Computed values

1. diamond cubic elemental silicon (Fd-3m), substitutional S dopant (SSi), charge +1, spin 1/2, about C3v symmetry, nucleus: Si with 4 Si at 2.36 to 2.37 Å, 8.06 Å from the atom with the most spin, mean of 3 alike: r2SCAN on HSE06 geometries (remark: the isotropic part lacks core polarization) isotropic ²⁹Si hyperfine parameter A_iso -11.5 MHz, silicon-29 dipolar hyperfine coupling constant (A∥ − A_iso)/2 -0.38 MHz